DFT results

Task: estimate the DFT-r2SCAN result for Sn<sub>2</sub>ZnMgAs<sub>4</sub> [Aem2].
Answer: calculated density 4.903 g/cm3, nearest-neighbor distance averaged over all atoms 2.509 Å, a-axis length 8.432 Å, unit-cell edge length b 8.432 Å and cell length c 11.94 Å

Q: What does DFT-r2SCAN give for MgCd7S4Se4 [P3m1]?
A: The calculated density is 4.851 g/cm3, the nearest-neighbor distance averaged over all atoms is 2.572 Å, the a-axis length is 4.237 Å, the cell length c is 27.64 Å and the average Cd-site bond length (4 nearest neighbors) is 2.603 Å.